First-principles data

Q: What does RPBE on r2SCAN geometries give for the recoil ejection of H2O from the surface of initially bare amorphous HfO2, then modified (added HCl: 7.5 per nm²) (kick along the outward normal to the group H2O as a whole, which has no covalent bonds to the surface and whose O lies 0.14 Å below the highest atom, 1.19 nm² cell at 0 K) (remark: not checked against measurements; a learned potential made the glass)?
A: The frozen-atom removal energy (to take neutral H2O far away with every atom frozen) is 0.42 eV.